Relaxed structures from a DFT study of the reaction AlMe3 → AlMe2* + Me* (dissociative adsorption) on bare Al(111)

They can include metastable forms and reference structures, such as a clean host or a free molecule. Learned potentials proposed many of the starting structures, and made any amorphous part.

A slab (Al65C3H9), relaxed in r2SCAN+rVV10 with the first 32 atoms held:
77
Lattice="11.281 0 0 -5.6405 9.7696 0 0 0 25" pbc="T T F"
Al 0 1.628 6
Al 2.82 1.628 6
Al 5.641 1.628 6
Al 8.461 1.628 6
Al -1.41 4.071 6
Al 1.41 4.071 6
Al 4.23 4.071 6
Al 7.051 4.071 6
Al -2.82 6.513 6
Al 0 6.513 6
Al 2.82 6.513 6
Al 5.641 6.513 6
Al -4.23 8.956 6
Al -1.41 8.956 6
Al 1.41 8.956 6
Al 4.23 8.956 6
Al 1.41 0.814 8.303
Al 4.23 0.814 8.303
Al 7.051 0.814 8.303
Al 9.871 0.814 8.303
Al 0 3.257 8.303
Al 2.82 3.257 8.303
Al 5.64 3.257 8.303
Al 8.461 3.257 8.303
Al -1.41 5.699 8.303
Al 1.41 5.699 8.303
Al 4.23 5.699 8.303
Al 7.051 5.699 8.303
Al -2.82 8.141 8.303
Al 0 8.141 8.303
Al 2.82 8.141 8.303
Al 5.641 8.141 8.303
Al 2.82 0.004 10.573
Al 5.642 -0.001 10.58
Al 8.461 0 10.584
Al 1.416 2.446 10.598
Al 4.224 2.446 10.598
Al 7.052 2.442 10.58
Al 9.869 2.442 10.579
Al -2.82 4.885 10.581
Al 0.003 4.883 10.573
Al 2.82 4.878 10.598
Al 5.637 4.883 10.573
Al -4.23 7.327 10.581
Al -1.411 7.327 10.581
Al 1.409 7.329 10.579
Al 4.231 7.329 10.579
Al 5.64 9.768 10.58
Al -0.007 1.623 12.879
Al 2.82 1.624 12.933
Al 5.648 1.624 12.88
Al 8.461 1.629 12.902
Al -1.415 4.07 12.882
Al 1.406 4.072 12.933
Al 4.233 4.073 12.932
Al 7.056 4.07 12.882
Al -2.82 6.512 12.898
Al -0.002 6.517 12.882
Al 2.82 6.521 12.879
Al 5.643 6.517 12.883
Al -4.233 8.951 12.882
Al -1.408 8.951 12.882
Al 1.409 8.955 12.902
Al 4.231 8.955 12.903
Al 2.821 3.254 15.517
H 1.957 0.757 15.804
H 3.729 0.77 15.789
H 0.217 3.692 15.805
H 5.416 3.767 15.794
H 1.073 5.243 15.789
H 4.507 5.287 15.8
C 2.841 1.344 16.064
C 1.155 4.189 16.065
C 4.464 4.228 16.065
H 2.848 1.427 17.162
H 1.232 4.158 17.163
H 4.395 4.182 17.163

A slab (Al65C3H9), relaxed in r2SCAN+rVV10 with the first 32 atoms held:
77
Lattice="11.281 0 0 -5.6405 9.7696 0 0 0 25" pbc="T T F"
Al 0 1.628 6
Al 2.82 1.628 6
Al 5.641 1.628 6
Al 8.461 1.628 6
Al -1.41 4.071 6
Al 1.41 4.071 6
Al 4.23 4.071 6
Al 7.051 4.071 6
Al -2.82 6.513 6
Al 0 6.513 6
Al 2.82 6.513 6
Al 5.641 6.513 6
Al -4.23 8.956 6
Al -1.41 8.956 6
Al 1.41 8.956 6
Al 4.23 8.956 6
Al 1.41 0.814 8.303
Al 4.23 0.814 8.303
Al 7.051 0.814 8.303
Al 9.871 0.814 8.303
Al 0 3.257 8.303
Al 2.82 3.257 8.303
Al 5.64 3.257 8.303
Al 8.461 3.257 8.303
Al -1.41 5.699 8.303
Al 1.41 5.699 8.303
Al 4.23 5.699 8.303
Al 7.051 5.699 8.303
Al -2.82 8.141 8.303
Al 0 8.141 8.303
Al 2.82 8.141 8.303
Al 5.641 8.141 8.303
Al 2.812 0.026 10.612
Al 8.458 -0.001 10.581
Al 11.279 0 10.601
Al -1.411 2.444 10.57
Al 1.43 2.423 10.612
Al 4.205 2.428 10.588
Al 7.049 2.445 10.58
Al -0.003 4.88 10.581
Al 2.817 4.889 10.578
Al 5.643 4.884 10.576
Al 8.46 4.883 10.581
Al -1.416 7.323 10.577
Al 1.406 7.326 10.583
Al 4.227 7.328 10.58
Al 7.051 7.324 10.568
Al 0.001 9.768 10.579
Al 4.236 4.088 12.848
Al -0.01 1.622 12.891
Al 5.648 1.628 12.863
Al 8.454 1.626 12.887
Al -1.414 4.069 12.881
Al 1.416 4.069 12.876
Al 7.054 4.074 12.897
Al -2.818 6.501 12.879
Al -0.004 6.508 12.896
Al 2.816 6.516 12.902
Al 5.636 6.513 12.885
Al -4.242 8.939 12.886
Al -1.412 8.949 12.862
Al 4.212 8.948 12.895
Al 1.403 8.953 12.904
Al 2.829 1.629 13.281
Al 1.221 0.688 15.346
H 3.526 2.621 15.333
C 3.081 1.648 15.556
H 3.884 0.932 15.735
H -0.162 2.861 15.872
H -3.224 8.18 15.877
H 10.1 1.43 16.03
H 6.311 8.021 16.076
C -0.169 1.814 16.185
C -4.125 8.703 16.205
H 2.605 1.847 16.533
H 0.02 1.792 17.267
H -4.024 8.894 17.282

A slab (Al65C3H9), relaxed in r2SCAN+rVV10 with the first 32 atoms held:
77
Lattice="11.281 0 0 -5.6405 9.7696 0 0 0 25" pbc="T T F"
Al 0 1.628 6
Al 2.82 1.628 6
Al 5.64 1.628 6
Al 8.461 1.628 6
Al -1.41 4.071 6
Al 1.41 4.071 6
Al 4.23 4.071 6
Al 7.051 4.071 6
Al -2.82 6.513 6
Al 0 6.513 6
Al 2.82 6.513 6
Al 5.64 6.513 6
Al -4.23 8.956 6
Al -1.41 8.956 6
Al 1.41 8.956 6
Al 4.23 8.956 6
Al 1.41 0.814 8.303
Al 4.23 0.814 8.303
Al 7.051 0.814 8.303
Al 9.871 0.814 8.303
Al 0 3.257 8.303
Al 2.82 3.257 8.303
Al 5.64 3.257 8.303
Al 8.461 3.257 8.303
Al -1.41 5.699 8.303
Al 1.41 5.699 8.303
Al 4.23 5.699 8.303
Al 7.051 5.699 8.303
Al -2.82 8.141 8.303
Al 0 8.141 8.303
Al 2.82 8.141 8.303
Al 5.64 8.141 8.303
Al 2.82 0.004 10.573
Al 8.461 0 10.585
Al 1.416 2.446 10.599
Al 4.224 2.446 10.598
Al 7.052 2.442 10.579
Al 9.869 2.442 10.58
Al -2.82 4.885 10.581
Al 0.004 4.883 10.573
Al 2.82 4.877 10.599
Al 5.637 4.883 10.573
Al -4.23 7.327 10.581
Al -1.411 7.327 10.581
Al 1.41 7.329 10.58
Al 4.231 7.329 10.58
Al 0.001 9.768 10.58
Al 5.639 9.769 10.579
Al -0.007 1.625 12.879
Al 2.819 1.624 12.933
Al 5.647 1.624 12.88
Al 8.461 1.629 12.903
Al -1.415 4.07 12.882
Al 1.406 4.074 12.935
Al 4.235 4.073 12.932
Al 7.055 4.07 12.882
Al -2.82 6.512 12.898
Al -0.002 6.517 12.882
Al 2.821 6.521 12.88
Al 5.644 6.518 12.883
Al -4.233 8.952 12.882
Al -1.408 8.951 12.883
Al 1.41 8.955 12.903
Al 4.231 8.956 12.903
Al 2.82 3.257 15.512
H 1.9 0.78 15.801
H 3.671 0.753 15.797
H 5.424 3.697 15.803
H 0.224 3.781 15.788
H 4.564 5.246 15.796
H 1.143 5.296 15.807
C 2.795 1.348 16.064
C 1.179 4.234 16.062
C 4.485 4.19 16.065
H 2.8 1.434 17.162
H 1.248 4.178 17.159
H 4.408 4.154 17.163

A slab (Al65C3H9), relaxed in r2SCAN+rVV10 with the first 32 atoms held:
77
Lattice="11.281 0 0 -5.6405 9.7696 0 0 0 25" pbc="T T F"
Al 0 1.628 6
Al 2.82 1.628 6
Al 5.641 1.628 6
Al 8.461 1.628 6
Al -1.41 4.071 6
Al 1.41 4.071 6
Al 4.23 4.071 6
Al 7.051 4.071 6
Al -2.82 6.513 6
Al 0 6.513 6
Al 2.82 6.513 6
Al 5.641 6.513 6
Al -4.23 8.956 6
Al -1.41 8.956 6
Al 1.41 8.956 6
Al 4.23 8.956 6
Al 1.41 0.814 8.303
Al 4.23 0.814 8.303
Al 7.051 0.814 8.303
Al 9.871 0.814 8.303
Al 0 3.257 8.303
Al 2.82 3.257 8.303
Al 5.64 3.257 8.303
Al 8.461 3.257 8.303
Al -1.41 5.699 8.303
Al 1.41 5.699 8.303
Al 4.23 5.699 8.303
Al 7.051 5.699 8.303
Al -2.82 8.141 8.303
Al 0 8.141 8.303
Al 2.82 8.141 8.303
Al 5.641 8.141 8.303
Al 2.818 0.032 10.6
Al 8.454 -0.001 10.57
Al 1.437 2.423 10.601
Al 4.204 2.426 10.62
Al -1.412 2.453 10.572
Al 7.045 2.458 10.609
Al -2.818 4.886 10.598
Al -0.003 4.883 10.582
Al 2.819 4.881 10.568
Al 5.651 4.87 10.608
Al -4.223 7.318 10.57
Al -1.414 7.326 10.584
Al 1.407 7.325 10.576
Al 4.227 7.321 10.571
Al -0.004 9.768 10.571
Al 5.632 9.765 10.561
Al -4.245 8.946 12.841
Al -0.007 1.62 12.851
Al 5.624 1.606 12.879
Al 8.47 1.626 12.862
Al -1.387 4.078 12.899
Al 1.413 4.072 12.862
Al 4.202 4.062 12.877
Al -2.803 6.529 12.899
Al 0.011 6.52 12.891
Al 2.819 6.521 12.878
Al 5.641 6.517 12.866
Al 1.416 8.949 12.88
Al 4.219 8.949 12.877
Al -1.412 8.959 12.869
Al 7.108 4.106 12.958
Al 2.82 1.624 13.454
Al 5.843 3.33 15.21
C 2.637 1.519 15.452
H 2.237 0.543 15.743
H 7.494 1.385 15.832
H 1.946 2.284 15.819
H 4.634 5.603 15.784
H 3.588 1.648 15.975
C 4.779 4.627 16.249
C 6.618 1.86 16.277
H 5.881 1.073 16.463
H 3.789 4.216 16.471
H 5.287 4.782 17.208
H 6.911 2.266 17.252

A slab (Al65C3H9), relaxed in r2SCAN+rVV10 with the first 32 atoms held:
77
Lattice="11.281 0 0 -5.6405 9.7696 0 0 0 25" pbc="T T F"
Al 0 1.628 6
Al 2.82 1.628 6
Al 5.641 1.628 6
Al 8.461 1.628 6
Al -1.41 4.071 6
Al 1.41 4.071 6
Al 4.23 4.071 6
Al 7.051 4.071 6
Al -2.82 6.513 6
Al 0 6.513 6
Al 2.82 6.513 6
Al 5.641 6.513 6
Al -4.23 8.956 6
Al -1.41 8.956 6
Al 1.41 8.956 6
Al 4.23 8.956 6
Al 1.41 0.814 8.303
Al 4.23 0.814 8.303
Al 7.051 0.814 8.303
Al 9.871 0.814 8.303
Al 0 3.257 8.303
Al 2.82 3.257 8.303
Al 5.64 3.257 8.303
Al 8.461 3.257 8.303
Al -1.41 5.699 8.303
Al 1.41 5.699 8.303
Al 4.23 5.699 8.303
Al 7.051 5.699 8.303
Al -2.82 8.141 8.303
Al 0 8.141 8.303
Al 2.82 8.141 8.303
Al 5.641 8.141 8.303
Al 0.004 0 10.568
Al 2.825 0.033 10.601
Al 8.468 0 10.571
Al 1.439 2.428 10.619
Al 4.204 2.424 10.6
Al -1.401 2.458 10.608
Al 7.056 2.453 10.571
Al -0.011 4.871 10.608
Al 2.823 4.881 10.57
Al 5.644 4.882 10.583
Al 8.459 4.886 10.598
Al -4.227 7.325 10.582
Al -1.418 7.32 10.572
Al 1.415 7.321 10.569
Al 4.234 7.326 10.576
Al 0.009 9.764 10.561
Al 5.656 1.621 12.842
Al 0.023 1.607 12.876
Al 8.459 1.627 12.865
Al 1.437 4.069 12.879
Al 4.227 4.071 12.869
Al 7.027 4.077 12.899
Al -2.838 6.53 12.899
Al -0.002 6.521 12.861
Al 2.822 6.524 12.88
Al 5.629 6.519 12.89
Al 4.224 8.949 12.879
Al -4.232 8.958 12.862
Al -1.399 8.952 12.85
Al 1.421 8.95 12.877
Al -1.47 4.103 12.957
Al 2.822 1.634 13.452
Al -0.172 3.393 15.212
C 3.009 1.522 15.45
H 4.048 1.695 15.743
H 2.721 0.531 15.811
H 9.756 1.201 15.778
H 0.753 5.78 15.814
H 2.398 2.259 15.977
C -0.768 1.827 16.253
C 0.714 4.795 16.283
H 0.085 1.186 16.499
H 1.742 4.511 16.53
H -1.18 2.195 17.2
H 0.17 4.892 17.229

A slab (Al65C3H9), relaxed in r2SCAN+rVV10 with the first 32 atoms held:
77
Lattice="11.281 0 0 -5.6405 9.7696 0 0 0 25" pbc="T T F"
Al 0 1.628 6
Al 2.82 1.628 6
Al 5.641 1.628 6
Al 8.461 1.628 6
Al -1.41 4.071 6
Al 1.41 4.071 6
Al 4.23 4.071 6
Al 7.051 4.071 6
Al -2.82 6.513 6
Al 0 6.513 6
Al 2.82 6.513 6
Al 5.641 6.513 6
Al -4.23 8.956 6
Al -1.41 8.956 6
Al 1.41 8.956 6
Al 4.23 8.956 6
Al 1.41 0.814 8.303
Al 4.23 0.814 8.303
Al 7.051 0.814 8.303
Al 9.871 0.814 8.303
Al 0 3.257 8.303
Al 2.82 3.257 8.303
Al 5.64 3.257 8.303
Al 8.461 3.257 8.303
Al -1.41 5.699 8.303
Al 1.41 5.699 8.303
Al 4.23 5.699 8.303
Al 7.051 5.699 8.303
Al -2.82 8.141 8.303
Al 0 8.141 8.303
Al 2.82 8.141 8.303
Al 5.641 8.141 8.303
Al 2.823 0.032 10.6
Al -1.406 2.445 10.577
Al 1.441 2.423 10.603
Al 4.2 2.423 10.611
Al 7.05 2.441 10.569
Al -2.817 4.883 10.578
Al -0.001 4.879 10.578
Al 2.82 4.885 10.573
Al 5.642 4.877 10.576
Al -4.225 7.324 10.576
Al -1.409 7.326 10.565
Al 1.414 7.33 10.591
Al 4.229 7.326 10.576
Al 0.009 9.765 10.613
Al 2.817 9.764 10.589
Al 5.64 9.768 10.573
Al -0.004 1.622 12.861
Al 5.623 1.631 12.877
Al 8.476 1.629 12.865
Al -1.418 4.073 12.889
Al 1.403 4.079 12.861
Al 4.22 4.072 12.866
Al 7.052 4.067 12.877
Al -2.821 6.504 12.874
Al 0 6.504 12.875
Al 2.829 6.507 12.895
Al 5.645 6.507 12.878
Al 4.241 8.945 12.891
Al -4.23 8.959 12.861
Al -1.415 8.962 12.863
Al 1.444 8.934 12.957
Al 2.806 1.638 13.466
Al 5.801 0.052 15.22
C 2.715 1.69 15.469
H -1.744 8.046 15.741
H 7.283 2.147 15.832
H 1.815 2.221 15.793
H 2.677 0.683 15.894
H 3.576 2.213 15.897
C -0.872 8.477 16.235
C 6.708 1.382 16.356
H -0.203 7.645 16.484
H 7.395 0.846 17.022
H 5.974 1.886 16.994
H -1.204 8.925 17.177

A slab (Al65C3H9), relaxed in r2SCAN+rVV10 with the first 32 atoms held:
77
Lattice="11.281 0 0 -5.6405 9.7696 0 0 0 25" pbc="T T F"
Al 0 1.628 6
Al 2.82 1.628 6
Al 5.64 1.628 6
Al 8.461 1.628 6
Al -1.41 4.071 6
Al 1.41 4.071 6
Al 4.23 4.071 6
Al 7.051 4.071 6
Al -2.82 6.513 6
Al 0 6.513 6
Al 2.82 6.513 6
Al 5.64 6.513 6
Al -4.23 8.956 6
Al -1.41 8.956 6
Al 1.41 8.956 6
Al 4.23 8.956 6
Al 1.41 0.814 8.303
Al 4.23 0.814 8.303
Al 7.051 0.814 8.303
Al 9.871 0.814 8.303
Al 0 3.257 8.303
Al 2.82 3.257 8.303
Al 5.64 3.257 8.303
Al 8.461 3.257 8.303
Al -1.41 5.699 8.303
Al 1.41 5.699 8.303
Al 4.23 5.699 8.303
Al 7.051 5.699 8.303
Al -2.82 8.141 8.303
Al 0 8.141 8.303
Al 2.82 8.141 8.303
Al 5.64 8.141 8.303
Al 0.005 0.001 10.568
Al 4.228 2.436 10.583
Al 7.045 2.44 10.566
Al 9.864 2.442 10.57
Al 1.406 2.482 10.61
Al -2.822 4.887 10.58
Al 0.028 4.867 10.608
Al 2.788 4.866 10.602
Al 5.64 4.891 10.576
Al -4.225 7.326 10.573
Al -1.413 7.323 10.593
Al 1.405 7.329 10.568
Al 4.235 7.327 10.575
Al -2.813 9.766 10.616
Al -0.012 9.765 10.597
Al 2.819 9.769 10.577
Al -0.023 1.626 12.856
Al 5.653 1.633 12.871
Al 8.454 1.621 12.879
Al 2.799 1.658 12.879
Al -1.423 4.058 12.865
Al 4.235 4.071 12.858
Al 7.047 4.07 12.883
Al -2.831 6.498 12.897
Al 0.012 6.501 12.861
Al 2.817 6.519 12.857
Al 5.646 6.515 12.882
Al -4.239 8.943 12.866
Al 1.413 8.957 12.887
Al 4.229 8.956 12.884
Al -1.396 8.909 12.961
Al 1.4 4.082 13.417
Al 3.925 0.686 15.204
C 1.403 4.074 15.422
H 6.387 1.581 15.721
H 1.282 3.057 15.808
H 2.344 4.475 15.81
H 0.587 4.685 15.819
H -4.065 9.474 15.86
C 5.405 1.542 16.195
C 2.482 0.032 16.373
H 5.122 2.571 16.445
H -2.787 8.956 16.962
H 2.202 0.819 17.082
H 5.515 0.999 17.141
